[GGA-PBEsol] Mg3ZnZr4Bi4 in I4mm, #107: calculated energy band gap = 0.00 eV
[HSE06] Ge2Bi2S2Te3 in R3m, #160: calculated energy band gap = 0.77 eV
[HISS] CoCu2In2 in P3m1, #156, pressurized to 16 GPa: calculated energy band gap = 0.00 eV
[HSE06] MgPbSSe in P4/mmm, #123: calculated energy band gap = 0.00 eV
[HISS] Mg4IrCuSn2 in P-6m2: calculated energy band gap = 0.00 eV
[HISS] Al5P2AsSb2 in I-4m2, #119: calculated energy band gap = 1.68 eV
[B3LYP] In4PAsSb2 in P-42m, #111: calculated energy band gap = 0.00 eV
[r2SCAN+SOC] SnGe5Se5Te in P3m1, at 0.5 GPa: calculated energy band gap = 0.30 eV